Formula  Symmetry  System  Method  Result
PrSiC6  P6/mmm  -  r2SCAN+rVV10  atomic volume 11.9 A^3/atom
In3Te2  P-3m1  no spin  r2SCAN+rVV10  theoretical density 6.26 g/cc; crystal binding energy relative to isolated atoms 2.84 eV/atom; total density of states (TDOS) at EF 0.376 per eV per atom